bare Cu(111), surface Cu atom (bonded to 9 Cu, and to As of the adsorbate; 0.1 Å above the adsorbate-free surface's top heavy atom) beside intact adsorbed AsH3, coverage 1.14 per nm² by r2SCAN ΔSCF on r2SCAN+rVV10 geometries (remark: its lab check passed, but had no case like this) → Cu 2p3/2 core-level binding energy relative to EF (calibrated against one experimental peak) 932.98 eV, Cu 2p3/2 chemical shift referenced to the substrate's own Cu 2p3/2 line 0.18 eV, Cu 2p3/2 XPS shift due to initial-state effects, measured from the substrate's own peak 0.26 eV, core-hole screening contribution to the Cu 2p3/2 BE shift relative to the substrate signal -0.08 eV